Computed values

Task: estimate the r2SCAN+rVV10 result for the reaction GeH4(g) → GeH3* + H* (dissociative adsorption) at the two atoms of one dimer (bare Si and bare Si) on 2×1-reconstructed 3C-SiC(001) surface, otherwise fully H-terminated (1.52 nm² supercell).
Answer: R(Ge-Si) in the transition-state geometry, new bond 3.30 angstrom, R(H-Si) in the transition-state geometry, new bond 1.59 angstrom, transition-state interatomic distance of the Ge–H bond broken in the reaction 1.88 angstrom and lower limit of the transition-state imaginary frequency 351 cm-1

Task: estimate the HSE06-D3(BJ)//r2SCAN+rVV10 result for the etch step (*Ge)GeCl3 + HF(g) → *GeH + GeCl3F(g) (HF breaking the last Ge-Ge back bond) on H/Ge(111) at a coverage of one H on every top-layer Ge atom (cell area 1.25 nm²) (remark: not checked against measurements).
Answer: energy of adsorption before reaction (negative = favourable) -0.23 eV, ΣE(isolated products) − ΣE(isolated reactants) 0.82 eV, reaction energy ΔE$_{r}$ (free reactants to adsorbed products, desorption excluded) 0.47 eV and energy required to desorb the volatile reaction product 0.36 eV

Q: What does PBEsol ΔSCF on r2SCAN geometries give for Sc$_{Hf}$–W$_{Hf}$ in HfZrO$_{4}$ (HZO) (Pc, #7) (polar orthorhombic phase, Hf and Zr in alternate (001) planes, charge +1, atom: W with 7 O at 1.81 to 2.21 Å, part of the defect) (remark: such values missed their lab check, which had only other elements)?
A: The W 4f core-level binding energy shift relative to substitutional W on the Hf site in charge state +2 is -0.18 eV.

Q: What does r2SCAN meta-GGA give for an Au$_{Ga}$ center in zinc-blende gallium arsenide (F$\bar{4}$3m, #216) (μ$_{tot}$(q = 0) = 2 μB, μ$_{tot}$(q = -1) = 1 μB) (remark: the spin is unsure; such values missed their lab check)?
A: The PL band width W(0 K) for electron capture by the 0 state is 0.09 eV and the photoluminescence linewidth at 0 K for recombination of a valence-band hole with the defect in charge state -1 is 0.08 eV.

Q: What does harmonic transition-state theory on RPBE//rev-vdW-DF2 give for the formation of SiHI$_{2}$* and H* from SiH$_{2}$I$_{2}$* on the Co/Si-terminated CoSi(100) slab with I preadsorbed at an areal density of 5.1 nm⁻² (supercell area of 1.17 nm²) (remark: it may split as it lands; the layer rearranges into a higher form than its reference, and a lower one may exist; the search may have missed a lower arrangement of the layer; the reactant is unbound in this method, so this means little)?
A: The 200 °C forward rate constant, log10(k/s⁻¹) is -3.8, the 300 °C forward rate constant, log10(k/s⁻¹) is -0.9 and the 400 °C forward rate constant, log10(k/s⁻¹) is 1.2.

Q: What does r2SCAN+rVV10 give for a free film of θ (C2/m) Al2O3 (in H2O at Δμ = -1.0 eV (reference: free H2O molecule at 0 K), bulk-plus-surface energy model only) (remark: this method missed its lab check; rough under about 2 nm)?
A: The thickness below which it is more stable than the α (corundum, R-3c) phase (at that phase's density) is 1.1 nm.

Task: estimate the LAK ΔSCF on r2SCAN geometries result for an O atom (bonded to 1 H at 0.97 Å, 1 Ti at 2.06 Å and 1 Ta at 2.13 Å; bonded to the added H; 2.0 Å into the amorphous Ta2O5 from the electrode's outer plane) at interstitial H (2.4 Å into the amorphous Ta2O5 from the electrode's outer plane) in a stack of TiN(001)/a-Ta$_{2}$O$_{5}$/TiN(001) (+5.2 O/nm²) (remark: atoms' shifts narrowly missed their lab check; one small model of the interface).
Answer: O 1s CLS vs. the same atom with the defect absent 1.94 eV

Q: What does r2SCAN+rVV10 give for initially clean Ir(100) after adsorption of 13.6 N atoms per nm² (1.18 nm² supercell) (remark: a rebuilt layer, which a real surface needn't reach)?
A: The mean Bader charge of added N bonded to 3 Ir is -0.80 e and the r(N-Ir), average bond length for added N atoms bonded to 3 Ir is 1.950 angstrom.

Task: estimate the r2SCAN+rVV10 result for a neutral Mg atom on Ga's site in clean GaAs(110) (1.35 nm² cell).
Answer: Mg Bader charge, top atomic layer 1.55 e, q$_{Bader}$(Mg), second atomic layer 1.59 e, Bader charge of Mg in the third atomic layer 1.59 e, magnesium Bader charge, fourth atomic layer 1.59 e and Bader charge of the Mg atom in the sixth atomic layer 1.59 e

Task: estimate the ωB97M-V/SMD//B3LYP-D4 result for the aqueous cleavage of the Si-N bond of SiF3-NHSi(OH)3 (a cluster model of silicon nitride) by F⁻ (3 further explicit waters, etchant at 1 mol/L, associative path) (remark: this method missed its lab check; ωB97M-V's Si-N barriers are far below those from measured etch rates).
Answer: Gibbs free energy barrier at 25 °C (largest rise from the reactants or any preceding minimum) 51.5 kJ/mol and log10 of the Eyring rate constant per bond (s⁻¹) at 25 °C and 1 M etchant 3.8

Task: estimate the TASK result for a Ge dangling bond (backed by two O and one Ge) with P in place of the Ge near the interface of GeO2 on Ge(001) (model 2) (1.2 Å into the amorphous GeO2 from interface 1) (remark: one site in one model; shallow levels aren't counted).
Answer: stable charge q for E$_{V}$ ≤ E$_{F}$ ≤ E$_{C}$ of Ge 0.00 e

Q: What does HSE06-D3(BJ)//r2SCAN+rVV10 give for the etch step (*As)2(*AsBr)InBr → the surface without it + InBr(g) (InBr leaving; once the site has reacted with 1 Br2) on clean In$_{0.5}$Ga$_{0.5}$As(110) (1.46 nm² supercell) (remark: not checked against measurements; it's only for a move to another site; the alloy is an ordered stand-in; the saddle may be that of another motion)?
A: The activation barrier is 2.38 eV, the activation energy of the reverse reaction, measured from the adsorbed products is 0.76 eV and the highest overall barrier between any state and a later state, with the desorption step counted is 3.01 eV.

Task: estimate the RPBE on r2SCAN+rVV10 geometries result for one Zr atom on free-standing monolayer 1T-PtSe2 with two Se vacancies, one in each face and as close as they can be (remark: the same calculation in r2SCAN+rVV10 missed its lab check; may not be converged).
Answer: energy at the penetration transition state, referenced to the free atom -5.94 eV and E$_{TS}$ for penetration vs. adatom on the pristine sheet -2.65 eV

Task: estimate the DD-r2SCAN result for Sn$_{Ga}$–H$_{i}$ in wurtzite gallium nitride (P6$_{3}$mc, #186) (μ$_{tot}$(q = +2) = 0 μB, μ$_{tot}$(q = +1) = 1 μB, q = +2 in a metastable atomic configuration) (remark: one charge is never the lowest (negative U); the pair isn't bound at some charges).
Answer: trap level E$_{t}$ − E$_{v}$ (+2/+1) 2.55 eV and trap depth E$_{c}$ − E$_{t}$ (+2/+1) 1.15 eV

Task: estimate the r2SCAN-D4/SMD//B3LYP-D4 with 12 explicit outer waters result for the aqueous redox pair [Cu(C$_{4}$H$_{4}$O$_{5}$)(H$_{2}$O)$_{5}$] / [Cu(C$_{4}$H$_{4}$O$_{5}$)(H$_{2}$O)$_{2}$]⁻ + 3 H$_{2}$O (ligand, in any protonation state: L-malate) (remark: the method's mean absolute error on like measurements is 0.30 V).
Answer: standard electrode potential relative to the standard hydrogen electrode (SHE) -0.20 V

Q: What does r2SCAN meta-GGA give for Ni$_{3}$Al (trinickel aluminide) (Pm$\bar{3}$m, #221) (L12-ordered, fully relaxed [111] tensile test) (remark: past the first instability in PBEsol)?
A: The true tensile stress σ at ε = 12.5% is 30.6 GPa, the true tensile stress σ at ε = 15% is 33.2 GPa, the true tensile stress σ at ε = 17.5% is 34.7 GPa, the true tensile stress σ at ε = 20% is 35.4 GPa, the true tensile stress σ at ε = 22.5% is 35.6 GPa and the true tensile stress σ at ε = 25% is 35.2 GPa.

Q: What does HSE06 hybrid DFT give for O-vacancy defect in an a-Ga-Zn-O film composition of Ga:Zn = 5:1 (atomic) (structure 5, 174 atoms per cell, E$_{F}$ = E$_{C}$, μ = ½E(O$_{2}$)) (remark: a learned potential made the glass; not checked against measurements; corrected for the glass's own relaxation)?
A: The formation energy of the most stable site plus percolation barrier for migration, charge +2 is 4.79 eV.

Task: estimate the HSE06 on r2SCAN geometries result for a Zn atom (bonded to 5 O; 3.35 Å from the defect) at interstitial H (charge -1; as H on metal; nearest metals Zn at 1.7 Å, In at 1.9 Å, Zn at 2.5 Å, Ga at 2.9 Å and In at 3.2 Å) in amorphous phase of In-Ga-Zn-O with 5:1:3 cation stoichiometry (remark: such values missed their lab check; a learned potential made the glass; usually not the lowest form at this charge).
Answer: ⁶⁷Zn quadrupole coupling C_Q (eQV_zz/h) 15.5 MHz

Q: What does DD-PBE0 on HSE06 geometries give for C on N's site next to P on Si's site in Si2N2O (Cmc21) (charge -1, spin 1/2, about C1 symmetry, nucleus: Si with 1 O at 1.63 Å and 3 N at 1.71 to 1.74 Å, 3.0 Å from the atom with the most spin) (remark: this charge is never the stable one; the isotropic part lacks core polarization)?
A: The A$_{iso}$(²⁹Si) is -25.2 MHz and the ²⁹Si anisotropic HFCC A$_{aniso}$ (A∥ = A$_{iso}$ + 2A_aniso) is -1.86 MHz.

Task: estimate the result of a mean-field microkinetic model on optB88-vdW//rev-vdW-DF2 (worse than guessing on published processes) for plasma-free ALD of Cu onto Cu(111) from [Cu{MeC(NMe)2}]2 and CH$_{3}$CH$_{2}$OH, dosed in that order (doses: 10 Pa for 2 s then 100 Pa for 10 s, with 5 s purges, Me-amd: N,N'-dimethylacetamidinate) (remark: this model missed its lab check; the precursor already loosens a ligand as it lands; the model has no sink for the precursor's carbon, so any that stays limits growth).
Answer: low-temperature edge of the ALD window for temperatures scanned from 50 to 400 °C 50 °C

Q: What does r2SCAN+rVV10 give for Pb/1T-HfS$_{2}$ monolayer with one upper-face S monovacancy (one Pb atom, no substrate) (landing site when arriving from above) (remark: this method missed its lab check)?
A: The z − z$_{mid}$, with z$_{mid}$ the mid-plane of the sheet is 2.55 angstrom.

Task: estimate the r2SCAN meta-GGA result for a Ga atom (bonded to 5 O; 3.26 Å from the defect) at an O vacancy holding one H (charge +1; as H on metal; the missing O was bonded to 3 In and 1 Zn; nearest metals In at 2.2 Å, In at 2.3 Å, Zn at 2.5 Å, In at 2.6 Å and Ga at 3.3 Å) in amorphous In-Ga-Zn oxide (In:Ga:Zn = 4:1:1) (remark: such values missed their lab check; a learned potential made the glass; the sign means little, as η is near 1).
Answer: C_Q (e²qQ/h) of ⁷¹Ga -15.9 MHz and quadrupolar asymmetry parameter η$_{Q}$ 0.97

Task: estimate the r2SCAN meta-GGA result for an Ir$_{Ga}$ center in beta-gallium oxide (charge 0, on the Ga site with 6 O at 1.94 to 2.07 Å, atom: O with 3 Ga at 1.88 to 2.06 Å and 1 Ir at 2.08 Å, 2.1 Å from the defect).
Answer: ground-state Bader charge of O -1.21 e and defect-induced change in the Bader charge on oxygen 0.10 e

Task: estimate the DFT (PBEsol) result for a periodically ordered alloy containing 1 B_N per 8 N lattice sites in TiN (titanium nitride) (Fm$\bar{3}$m, #225) (neutral Ti8N7B cell of symmetry Fm-3m, in tension along [100], other stresses relaxed).
Answer: true tensile stress σ at ε = 1% 5.26 GPa, true tensile stress σ at ε = 2.5% 12.1 GPa, true tensile stress σ at ε = 5% 21.1 GPa, true tensile stress σ at ε = 7.5% 27.3 GPa, true tensile stress σ at ε = 10% 31.1 GPa and true tensile stress σ at ε = 12.5% 32.7 GPa